Q: What does r2SCAN+U give for triclinic HfTi3O5 (space group P-1, no. 2)?
A: The E_f is -2.95 eV atom⁻¹.

Task: estimate the r2SCAN result for SrZnS2 (space group Pmn21).
Answer: calculated electronic band gap 1.95 eV

Task: estimate the r2SCAN result for triclinic SrCu3SbO5 (space group P-1, no. 2).
Answer: atomic volume 14.3 Å^3/atom

Task: estimate the r2SCAN+U result for triclinic Fe21Ti9O40 (space group P1, no. 1).
Answer: modulus of rigidity (G) 58 GPa and modulus of elasticity 156 GPa